Computed values

compound & space group & method & result \\
\hline
Zr4TeSSe6 & Pm & r²SCAN+D3(BJ) & mean S–neighbor distance (3 nearest neighbors) 2.569 Å; mean Te–neighbor distance (3 nearest neighbors) 2.897 Å \\
In2 Mg1 S1 Se1 Te2 & P1 & HSE06 & mean S–neighbor distance (3 nearest neighbors) 2.494 Å \\
Mo3S2Se4 & Cm & r²SCAN+D3(BJ) & mean S–neighbor distance (3 nearest neighbors) 2.406 Å \\
InGa$_2$S$_2$Se & Cm & r²SCAN+D3(BJ) & mean S–neighbor distance (3 nearest neighbors) 2.411 Å \\
ZrW2MoSe3S5 & Pm & r²SCAN+D3(BJ) & mean S–neighbor distance (3 nearest neighbors) 2.441 Å; mean Se–neighbor distance (3 nearest neighbors) 2.581 Å \\
Sn6Te4S5 & P1 & r²SCAN+rVV10 & mean S–neighbor distance (3 nearest neighbors) 2.702 Å \\
Mn$_2$As$_2$Se$_5$S$_3$ & P1 & r²SCAN+rVV10 & mean S–neighbor distance (3 nearest neighbors) 2.412 Å \\
InGa$_5$TeS$_5$ & Cm & r²SCAN+D3(BJ) & mean S–neighbor distance (3 nearest neighbors) 2.372 Å \\
ZrSn$_3$TeS$_7$ & Pm & rev-vdW-DF2 & mean S–neighbor distance (3 nearest neighbors) 2.603 Å; mean Te–neighbor distance (3 nearest neighbors) 2.941 Å \\
W2MoSeS3Te2 & Cm & HSE06+D3 & mean S–neighbor distance (3 nearest neighbors) 2.399 Å; mean Se–neighbor distance (3 nearest neighbors) 2.515 Å \\
MoPt$_2$S$_5$Te & Cm & r²SCAN+rVV10 & mean S–neighbor distance (3 nearest neighbors) 2.422 Å \\
ordered Al$_2$Se$_{2.5}$S$_{0.5}$ & Cm & r²SCAN+D3(BJ) & mean S–neighbor distance (3 nearest neighbors) 2.448 Å; mean Se–neighbor distance (3 nearest neighbors) 2.467 Å \\
TaMo$_3$S$_6$Te$_2$ & Cm & r²SCAN+D3(BJ) & mean S–neighbor distance (3 nearest neighbors) 2.415 Å \\
ZrSn$_3$S$_8$ & P2/m & rev-vdW-DF2 & mean S–neighbor distance (3 nearest neighbors) 2.592 Å \\
W$_2$MoSe$_3$STe$_2$ & Cm & HSE06+D3 & mean S–neighbor distance (3 nearest neighbors) 2.403 Å; mean Se–neighbor distance (3 nearest neighbors) 2.520 Å \\